Simulation summary

We ran r2SCAN ΔSCF on r2SCAN+rVV10 geometries on a surface O atom (bonded to 2 La, and to Si of the adsorbate; 0.1 Å above the adsorbate-free surface's top heavy atom) beside reacted SiHCl3 (split into Cl2HSi (on O) and Cl (on La)) on hydroxylated hexagonal La2O3(0001) surface at a coverage of 10.0 OH nm⁻² (coverage 0.83 per nm²) (remark: its lab check passed, but had no case like this; one of several forms of this termination; the surface is metastable, as it has a lower form; the substrate's O line converged slowly; other products may be lower) and found that its initial-state contribution to the O 1s core-level shift relative to the substrate peak is 1.37 eV.
We ran HISS on nitrogen vacancy near the interface of (0001)-oriented GaN with HfO2 (1.5 Å into the GaN from interface 1, the Ga face, (0001), of GaN against HfO2, at a site bonded to 4 Ga) (remark: one site in one model; one charge is only metastable; the defect moves or rebonds away from this site; includes a wider rearrangement of the stack; the same calculation in HSE06 missed its lab check) and found that its defect transition level (+1/0) above E_V of GaN is 5.33 eV and its defect transition level (+1/-1) above E_V of GaN is 4.25 eV.
When an O atom (bonded to 4 In; 3.10 Å from the defect) at an O vacancy (charge 0; the missing O was bonded to 3 In; nearest metals In at 1.7 Å, In at 1.8 Å, In at 2.1 Å, In at 3.5 Å and In at 3.8 Å) in amorphous In-Zn mixed oxide with a molar In-to-Zn ratio of 5:1 is calculated with HSE06 on r2SCAN geometries (remark: such values missed their lab check; a learned potential made the glass; it may ionize in a larger cell), the C_Q(¹⁷O) is -2.60 MHz.
We ran rev-vdW-DF2 on the band of the C-H stretch of CH3 bonded to C (mixed with the antisymmetric C-H stretch of CH2 bonded to C and Zn; one mode per cell) at the reacting site after the step Hf-O-H* + ZnEt2 → Hf-O-ZnEt* + C2H6 (earlier: HfCl4 binds at O-H and loses Cl as HCl, then H2O replaces the grafted group's Cl with OH, releasing HCl (three times)) on α-cristobalite SiO2(101) surface with 4.9 single silanol groups per nm² (1.6 nm² cell) (remark: not checked against measurements; the product may have lower forms) and found that its integrated IR absorption intensity per cell, polarised along the surface normal is 0.0 km/mol.
When a Si dangling bond (backed by three C) with As in place of the Si near the interface of nitrided SiO2 on the polar faces of 4H-SiC (0.7 Å into the 4H-SiC from interface 1, the Si face, (0001), of 4H-SiC against nitrided SiO2) is calculated with r²SCAN (remark: one site in one model; shallow levels aren't counted), the energetically favoured defect charge q throughout the energy gap of 4H-SiC is 0.00 e.
We ran r2SCAN+rVV10//rev-vdW-DF2 on SiCl2OCH3 adsorbed on a Si-terminated ZrSi2(021) slab (axes c < a < b) (remark: the same calculation in rev-vdW-DF2 missed its lab check) and found that its ΔE_form against gas-phase CH4, H2O, SiH4, HCl and H2 is -2.96 eV.
When the ligand redistribution Si(CH2CH3)3(CH3)(g) + Zn(C2H5)2(g) → Si(CH2CH3)4(g) + Zn(C2H5)(CH3)(g) is calculated with ωB97X-D3(BJ), the change in entropy from reactants to products at 298 K and 1 bar is -9.0 J/(mol K) and the vibrational zero-point term in Δ_rH is -0.7 kJ/mol.
When a dangling bond on an As atom back-bonded to two Ga atoms close to the As-terminated GaAs(001)/Al2O3 interface (0.7 Å into the GaAs from interface 1, the upper As-terminated (001) face of GaAs against Al2O3, total charge 0, reaction: among the atoms of As• + HCl, a step that breaks Cl-H and forms As-H and Al-Cl) is calculated with r2SCAN+rVV10 (remark: one path at one site in one model; a more direct path may be much lower; not checked against measurements), the energy of the transition state with respect to the neutral dangling bond plus free HCl is 0.45 eV.
When Ca_{Ga}–Ga_{i} in beta-Ga2O3 (space group C2/m, no. 12) (charge +1, spin 1/2, on the Ga site with 6 O at a mean 2.00 Å, about C1 symmetry, nucleus: O with 3 Ga at 1.82 to 1.84 Å, 1.82 Å from the atom with the most spin) is calculated with HSE (remark: this charge is never the stable one), the ¹⁷O isotropic hyperfine coupling constant is -83.2 MHz, the ¹⁷O anisotropic HFCC A_aniso (A∥ = A_iso + 2A_aniso) is -7.95 MHz, the ¹⁷O quadrupolar coupling constant C_Q is 6.16 MHz, the asymmetry of the EFG tensor is 0.02, the site spin magnetisation (Voronoi-cell integration) is 0.056 electrons and the atomic s spin population ρ_s (PAW sphere) is 0.009 electrons.
When Ga on Sn's site next to a vacancy of O in rutile SnO2 (space group P42/mnm) (charge +2, spin 1/2, about Cs symmetry, nucleus: Sn with 6 O at 2.02 to 2.21 Å, 2.21 Å from the atom with the most spin) is calculated with PBEsol on HSE06 geometries, the site spin magnetisation (Voronoi-cell integration) is -0.005 electrons.
When MoO2Br2 adsorbed on Mo(110) with an B precoverage of 23.2 nm⁻² (1.12 nm² cell) is calculated with optB88-vdW//rev-vdW-DF2 (remark: the same calculation in rev-vdW-DF2 missed its lab check on clean surfaces; a ligand has nearly left the adsorbed molecule), the E_ads (negative if bound) is -2.01 eV.
When the reaction B(C2H5)3(g) → B(C2H5)2* + C2H5* (dissociative adsorption; B(C2H5)2 goes to the In adatom and C2H5 to the In rest atom) at an adatom and the nearest rest atom (bare In and bare In) on InN(0001)-(2×2)-In_ad, clean surface (1.30 nm² cell) is calculated with HSE06-D3(BJ)//r2SCAN+rVV10 (remark: r2SCAN+rVV10 missed its lab check on barriers; its electronic state is in doubt; the path was followed in a higher electronic state; the surface has already gained unpaired spins), the E_a from the adsorbed state is 1.08 eV and the overall activation energy, largest rise from any state to a later one is 1.08 eV.
When an O atom (neighbours Ga at 1.88 Å (which has 4 O), Zn at 2.00 Å (4 O), Zn at 2.06 Å (4 O), In at 2.37 Å (7 O)) in amorphous In-Ga-Zn oxide (In:Ga:Zn = 1:2:1) (defect-free, quenched sample 5, 1 eV broadening, energy scale calibrated to ZnO's measured peak) is calculated with r2SCAN with a full core hole (remark: such values missed their lab check; a learned potential made the glass), the oxygen K-edge XAS onset (0.25 Mb cross-section threshold) is 532.34 eV, the spectral centroid E_c of the oxygen K-edge absorption in the range 528 to 548 eV is 538.36 eV, the energy position of peak 1 of 3 in the O K-edge X-ray absorption near-edge structure is 534.5 eV, the hν at the 2nd of 3 O K-edge absorption maxima is 537.6 eV and the O K-edge absorption peak energy (3rd of 3 peaks) is 544.3 eV.
When [SrBr(H2O)6]⁺(aq) (pentagonal bipyramidal, singlet) is calculated with ωB97M-V/SMD//B3LYP-D4 with no outer waters, the HOMO energy is -9.108 eV, the orbital energy of the possibly diffuse LUMO is 0.283 eV, the continuum solvation energy is -402.5 kJ/mol and the dipole moment about the center of mass is 17.05 D.
When W_{Al} in wurtzite AlN (charge 0, spin 3/2, about Cs symmetry, nucleus: W with 4 N at 2.00 to 2.18 Å, part of the defect and with the most spin) is calculated with HSE (remark: transition-metal guests' couplings missed their lab check; the ground state is unsure; the orbital term is left out, and may be large; the isotropic part lacks core polarization; in a test radical the isotropic part was over 25% off the all-electron value), the axial hyperfine parameter b for ¹⁸³W (with A∥ = a + 2b) is 18.1 MHz.
When the dissociation of adsorbed CH3CH2OH into adsorbed CH3CH2O and H on PF3-precovered Rh(111) (3.0 PF3 per nm²) (1.01 nm² cell) is calculated with rev-vdW-DF2 (remark: not checked against measurements), the Δ_rE for separately adsorbed species is -0.19 eV.
We ran r2SCAN+rVV10 with HSE06 band edges on Zr_{Sb} in stibnite Sb2S3 (on the 4c site with 5 S neighbours at a mean 2.70 Å, with the pure elements as reservoirs) (remark: a lower state may be missing; not checked against measurements) and found that its defect formation energy E^f for a mid-gap Fermi level is -3.82 eV and its lowest-formation-energy charge state at midgap is 1 e.
We ran r²SCAN on a Ga atom (bonded to 4 O at 1.81 to 1.87 Å) in amorphous Ga-Zn mixed oxide with a molar Ga-to-Zn ratio of 1:1 (defect-free, quenched sample 3) (remark: such values missed their lab check; a learned potential made the glass) and found that its ⁷¹Ga quadrupolar coupling constant C_Q is 14.3 MHz and its asymmetry η_Q of the quadrupole coupling tensor is 0.52.
When a single Sn adatom on monolayer MoTe2 is calculated with r2SCAN+rVV10 (remark: functionals disagree on its spin), the adatom–Te bond length (shortest) at the most stable site is 2.83 Å, the height above the topmost atom of the clean surface at the most stable adsorption site is 2.74 Å, the Bader charge at the most stable site is 0.14 e and the unsigned Hirshfeld spin moment of the adatom in its ground-state adsorption site is 1.36 μB.
We ran r2SCAN on HSE06 geometries on Ca_{Hf}–N_{O} in baddeleyite-type HfO2 (charge 0, spin 1/2, on the O site with 3 Hf at a mean 2.08 Å, about C1 symmetry, nucleus: O with 3 Hf at 2.05 to 2.12 Å, 2.53 Å from the atom with the most spin) and found that its ¹⁷O quadrupolar coupling constant C_Q is -0.79 MHz and its site spin magnetisation (Voronoi-cell integration) is 0.033 electrons.
We ran PBEsol on HSE06 geometries on P_{In}–P_{In} in cubic InP (space group F-43m, no. 216) (charge -1, spin 1/2, about C1 symmetry, nucleus: In with 4 P at 2.54 to 2.66 Å, 4.39 Å from the atom with the most spin) (remark: this charge is never the stable one) and found that its site spin magnetisation (Voronoi-cell integration) is 0.038 electrons.
We ran BEEF-vdW on rev-vdW-DF2 geometries on an ordered monolayer of the phosphonic acid C11H26NO3P (R-PO(OH)2 → RPO3H* + ½ H2, R = 11-aminoundecyl) on bare Al(111) (4.15 molecules per nm², 2 per cell) (remark: not checked against measurements; a thicker slab binds a little more weakly) and found that its per-molecule reaction energy ΔE_r (from the uncoated surface and gaseous reactant, ΔE_r < 0 favorable) is -2.88 eV.
When Si2Cl6* → 2 SiCl3* on Si-terminated tetragonal MoSi2(112) with 4.8 I/nm² preadsorbed (1.24 nm² cell) is calculated with r2SCAN+rVV10//rev-vdW-DF2 (remark: the same calculation in rev-vdW-DF2 missed its lab check on clean surfaces' barriers; the barrier may be too high, as the path starts above the reactants' lowest state; the surface itself rearranges; the layer rearranges into a higher form than its reference, and a lower one may exist; the clean surface's value is doubtful), the ΔE_a,app (covered − clean), with gas-phase reference states is 2.36 eV.
We ran r2SCAN ΔSCF on r2SCAN+rVV10 geometries on an N atom (in NH; bonded to H, and to O of the surface; accepting an H bond from O) of reacted atomic N (turned into NH (with H from the slab, on O)) on amorphous Al2O3 surface at a coverage of 7.2 OH per nm² (coverage 0.90 per nm²) (remark: not checked against measurements; one small patch, and a learned potential made the glass; the surface is metastable, as it has a lower form; other products may be lower; less sure, as electrons probably drifted into a level that the hole pulls down; about the mean of a spin-split line) and found that its N 1s binding energy shift relative to N bonded to 3 H in gas-phase NH3 is -0.25 eV and its screening term in ΔE_B(N 1s) relative to N bound to 3 H in NH3(g) is -2.10 eV.